MgO in Fm-3m, B on O's site, charge +3, B relaxed off the site, like an interstitial beside a vacancy | DFT (PBEsol) | interatomic distance from B to each of its 3 nearest O among the neighbours of B and of its original site: 1.51 Å | k_stretch(B–O) for the 3 nearest O neighbouring B or its starting site: 8.9 eV/Å² | interatomic distance from B to each of its 4 nearest Mg among the neighbours of B and of its original site: 2.14 Å | k_stretch(B–Mg) for the 4 nearest Mg neighbouring B or its starting site: 8.4 eV/Å² | boron–magnesium separation for the 5th to 7th nearest Mg atoms in the combined coordination environment of B and its original site: 3.60 Å | B–Mg stretching force constant for the 5th to 7th nearest Mg among the neighbors of B and of its initial site: 0.8 eV/Å²